First-principles data

r2SCAN run on oxygen interstitial close to the amorphous HfO2/amorphous InGaZn4O7 interface, 1.0 Å inside a-InGaZn4O7 from interface 2, coordinated by 2 O (q = +2) or by 2 Hf and 1 Zn (q = -2), E_F = E_V of a-InGaZn4O7, O2 molecule reference (remark: one site in one model; the defect moves or rebonds away from this site; not checked against measurements) finished: E^f (q = 0) = 0.63 eV
PBE0-D3(BJ) on r2SCAN+rVV10 geometries run on a-Si:H supercell of composition H12Si108 (hydrogen atomic fraction 10%), reaction Si-Si + CH3OH → Si-OCH3 + H-Si of one molecule with one Si-Si bond, cleaving one typical 2.36 Å bond, attacked Si 4-fold and leaving Si 4-fold coordinated by Si, angles to the bond at the leaving atom 88°, 102° and 111° (remark: not checked against measurements; a learned potential made the glass; some cells of the glass have a lower form) finished: relative energy ΔE of the reactant complex (free gas + empty glass = 0) = -0.12 eV
r2SCAN with HSE06 band edges run on wurtzite BeO, Fe_Be, growth conditions chosen to minimise the dopant's formation energy, chemical potentials of 0 eV (Fe) and -3.06 eV (Be) referenced to the elements (remark: not checked against measurements) finished: formation energy (charge +2, Fermi level at VBM) = -2.36 eV, formation energy (charge +1, Fermi level at VBM) = -1.66 eV, formation energy (charge 0, Fermi level at VBM) = 2.14 eV, formation energy (charge -1, Fermi level at VBM) = 8.72 eV, formation energy (charge -2, Fermi level at VBM) = 17.43 eV, E_form (E_F at midgap) = 2.14 eV
HSE06 run on corundum (Al2O3), Hf_Al-F_O associate, defect charge +1, electron spin 1/2, point symmetry ~C1 finished: total spin population on the Al atoms = 0.15 electrons, total spin population on the F atoms = 0.10 electrons, total spin population on the Hf atoms = 0.54 electrons, total spin population on the O atoms = 0.22 electrons
r2SCAN run on GaAs (#216), Ga-site Ni at the 90° As-core Shockley partial, Burgers vector 1/6⟨112⟩, line along ⟨110⟩, glide plane (111), core structure: glide set, with the double-period reconstruction, one defect per 16.0 Å of line finished: nearest-neighbor distance of Ni in bulk, q = -1 = 2.35 Å, Löwdin partial charge of Ni in the bulk for the -1 charge state = 0.81 e, local magnetic moment of Ni in the bulk host, charge state -1 (Hirshfeld partitioning) = 1.25 μB
r2SCAN on HSE06 geometries run on tetragonal rutile SnO2, Cr_Sn, charge 0, spin 1, about D2h symmetry, nucleus: O with 3 Sn at 2.05 to 2.07 Å, 3.8 Å from the atom with the most spin, mean of 4 alike (remark: in a test radical the isotropic part was over 25% off the all-electron value) finished: isotropic ¹⁷O HFCC = -2.78 MHz, anisotropic ¹⁷O hyperfine coupling constant b (A∥ = a + 2b) = -0.37 MHz
detailed balance with unit sticking on optB88-vdW//rev-vdW-DF2 run on CH3C(CH2)NH2 on η2-CuAl(001), Al/Cu termination, axes chosen so that b < c < a (remark: the same calculation in rev-vdW-DF2 missed its lab check on binding energies) finished: log10 of the rate constant for desorption in s⁻¹ at 200 °C = -3.1, log10 of the rate constant for desorption in s⁻¹ at 300 °C = 0.7, log10 of the rate constant for desorption in s⁻¹ at 400 °C = 3.4
HISS run on an O vacancy with added N near the interface of Al2O3 on Al0.25Ga0.75N(0001), 0.8 Å into the amorphous Al2O3 from interface 1, the Ga face, (0001), of Al0.25Ga0.75N against Al2O3 (remark: one site in one model; the same calculation in HSE06 missed its lab check) finished: E_t − E_v (+2/+1), Al0.25Ga0.75N = 1.02 eV, E_t − E_v (+1/0), Al0.25Ga0.75N = 1.61 eV, E_t − E_v (0/-1), Al0.25Ga0.75N = 3.00 eV
r2SCAN run on diamond-structure Si (Fd-3m) in which V replaces 0.781% of the atoms (N_V = 3.9×10²⁰ cm⁻³), periodic dopants in the neutral charge state, lattice vectors of the r2SCAN-relaxed undoped host, spin-orbit effects omitted (remark: not checked against measurements; its carriers are neither clearly free nor bound) finished: centroid of the minority-spin V d resonance in the conduction band, measured from the valence band maximum = 2.17 eV, onset of the minority-spin V d-derived conduction-band states above the VBM = 1.60 eV, E_top of the minority-spin V d conduction-band level − E_VBM = 2.76 eV, occupancy f of the V-d level in the CB (minority spin) = 0.0 %, V character of the minority-spin V d resonance in the conduction band = 33 %
DD-r2SCAN + one-dimensional multiphonon theory with HSE06 coupling run on InGaZnO4 (#10), Va_Zn-N_O associate, cation-ordered model, O sublattice site surrounded by 2 Ga + 2 Zn at 2.03 Å on average, spin moment 0 μB at charge -1 and 1 μB at charge -2, higher-energy local minimum at charge -1 (remark: one charge is never the lowest (negative U); a lower electronic state was found; near or past the s-wave limit, so it only shows fast capture; such values missed their lab check badly, and real capture can be far faster) finished: σ_p (direct multiphonon, 300 K, q = -2) = 6.5e-14 cm²
r2SCAN+rVV10 run on single Re atom adsorbed on clean TaC(100), no reaction with the surface (remark: this method missed its lab check) finished: E_bind vs. free atom (> 0 if bound) = 4.32 eV
r2SCAN run on Cu at the Ir(111)/α-Al2O3(0001) coincidence interface with Al-terminated α-Al2O3, minimum-energy interstitial site, 1 solute atom/0.77 nm², supercell matching 3:1 surface cells, rotation θ = 30°, ε(Al2O3) = -1.1%, -1.1% (remark: not checked against measurements; an idealized interface, with no sites tried inside the Al2O3; the cell's two interfaces act on each other across the thin layer) finished: E_seg relative to a substitutional site in bulk Ir (negative if bound) = 0.80 eV
harmonic transition-state theory on rev-vdW-DF2 run on reaction Mo(PhEt)2* → Mo(PhEt)* + PhEt* on Mo(110) precovered with 9.1 H per nm², 1.75 nm² cell, PhEt: ethylbenzene (remark: this method missed its lab check on clean surfaces' barriers; the path may rise further; only an estimate, as no saddle converged; may be too fast, as any rise to the separated fragments isn't counted) finished: log₁₀ of the forward rate constant k_f (s⁻¹) at 200 °C = -0.4, log₁₀ of the forward rate constant k_f (s⁻¹) at 300 °C = 1.9
ωB97X-D3(BJ) run on the gas-phase abstraction Sb(N(CH3)2)3 + O → Sb(CH3NCH2)(N(CH3)2)2 + OH finished: d(C-H) for the reacting bond of reactant 1 = 1.11 Å, C–H Mayer bond order in the first reactant (reacting bond) = 0.95, net charge on the Sb atom in reactant 1 by Hirshfeld partitioning = 0.45 e, reaction-centre C charge in the first reactant by Hirshfeld partitioning = -0.08 e
RPBE on r2SCAN geometries run on Ti (#194), Pd impurity (remark: the same calculation in r2SCAN missed its lab check; this route is in doubt) finished: equilibrium E_a for interstitial diffusion, from the ground-state site = 2.49 eV
HSE06 run on rhombohedral LaAlO3 (R-3c), Mn on Al's site, in its lowest form at each charge (remark: rough, as the host's stress is far from linear; the supercell may bias an open shell's anisotropy; not checked against measurements) finished: change in formation energy per unit tensile biaxial strain in the (001) plane for charge state +1 with the Fermi level at the valence band maximum = -22 meV/%, slope of defect formation energy vs. tensile strain, uniaxial stress along [100], charge +1, Fermi level at the valence band edge = -5 meV/%